Within HSE06 on r²SCAN+rVV10 geometries, a free-standing (112) film of 7 cation layers cut from tetragonal (P42/nmc) ZrO2 (indexed on a 3.6 × 3.6 × 5.2 Å cell, bare) (remark: not checked against measurements) is found to have a surface energy σ (mean of both faces) of 1.5 J/m², a ΔE_tot w.r.t. the bulk P21/c phase of 602.7 meV per cation, an energy of the parent bulk crystal relative to the bulk monoclinic (P21/c) phase of 95.3 meV per cation and an absolute difference in E_vac between the top and bottom surfaces of 0.00 eV.
a substrate-free HfO2 film with a thickness of 5 cation layers, cut parallel to the (111) plane of the polar Pca21 crystal (polarized along c, with F⁻ adsorbates on the positive surface and fluorine substituted for oxygen on the negative, each at a coverage of 1 per 45 Å²) was studied in LDA on r²SCAN+rVV10 geometries (remark: not checked against measurements), where its surface energy σ (mean of both faces, relative to the crystal and free HF and H2O at 0 K) equals 1.0 J/m², its relative energy ΔE with the bulk m-phase (P21/c) and isolated HF and H2O at 0 K as reference states equals 339.8 meV per cation, its energy of the parent bulk crystal relative to the bulk monoclinic (P21/c) phase equals 48.6 meV per cation, its reaction energy ΔEr of the bare film with HF, releasing H2O, per pair of charges placed on the faces (negative if exothermic) equals -3.532 eV and its E_vac(P+ face) − E_vac(P− face) equals 0.57 eV.
a free-standing (001) film of 6 cation layers cut from antipolar orthorhombic (Pbca) Hf0.5Zr0.5O2 (indexed on a 10.0 × 5.2 × 5.1 Å cell, Hf and Zr in alternate planes, at +3% biaxial strain, bare) was studied in PBEsol on r²SCAN+rVV10 geometries (remark: not checked against measurements), where its surface energy σ (mean of both faces, relative to the equally strained crystal) equals 1.6 J/m², its energy with respect to strain-free monoclinic bulk (P21/c) equals 587.2 meV per cation, its energy of the bulk counterpart under the same strain above the strain-free bulk P21/c phase equals 131.7 meV per cation and its absolute difference in E_vac between the top and bottom surfaces equals 0.00 eV.